Simulation summary

Compound & Space group & System & Method & Remark & Result \\
\hline
Ga3B4N6As & R3m & on the lattice of Al3B4N6As & OFR2 & - & DOS near E$_F$ (about ±0.4 eV) 0.041 states/eV per atom \\
Sn3Hg3Se2Te4 & C2/m & C2/m order with 50% unlike pairs & DFT (r2SCAN) & - & DOS near E$_F$ (about ±0.4 eV) 0.352 states/eV per atom; relative energy E$_{rel}$ (reference: Cm ordering) -7.168 meV/atom \\
Mg4Pd6SnPb & C2/m & - & SOGGA11 & - & DOS near E$_F$ (about ±0.4 eV) 0.369 states/eV per atom \\
Y2 Zn17 & R$\bar{3}$m & (0001) biaxial strain, ε = -1.2% & DFT-LDA & - & DOS near E$_F$ (about ±0.4 eV) 0.212 states/eV per atom; strain energy 3.945 meV/atom; average in-plane stress (tensile positive) -3.754 GPa \\
V10CuAu & C2/m & +4.5% shear strain between [010] and [100] & r2SCAN+SOC & - & DOS near E$_F$ (about ±0.4 eV) 1.018 states/eV per atom \\
Al1 Cu3 Ga1 Hf2 Ni1 & P3m1 & at 5 GPa & vdW-DF3-opt2 & - & DOS near E$_F$ (about ±0.4 eV) 0.428 states/eV per atom \\
Mo1 Nb1 Se8 Ti2 & Cm & (100) biaxial strain, ε = +0.5% & rVV10 & - & DOS near E$_F$ (about ±0.4 eV) 0.609 states/eV per atom; near-E$_F$ spin polarization 10.17 %; maximum local spin moment 0.429 Bohr magnetons; strain energy 0.484 meV/atom; average in-plane stress (tensile positive) 0.740 GPa \\
SnAu2H8 & P-1 & -0.8% uniaxial strain along [100] & DFT-LDA & doubtful: the average over energy may be far from the value at the Fermi level itself, and can even change the other way & DOS near E$_F$ (about ±0.4 eV) 0.053 states/eV per atom \\